Within PBEsol on HSE06 geometries, an Al dopant on a Hf site complexed with Cu at an interstitial site (Al_{Hf}–Cu_{i}) in m-hafnia (charge +1, spin 1/2, about C1 symmetry, nucleus: Hf with 7 O at 2.07 to 2.22 Å and 1 Cu at 2.69 Å, 2.69 Å from the atom with the most spin) (remark: hardly checked against measurements for such a metal; the isotropic part lacks core polarization) is found to have a Hf-177 isotropic HFCC of -4.55 MHz and a ¹⁷⁷Hf anisotropic hyperfine parameter b (A∥ = a + 2b) of -0.19 MHz.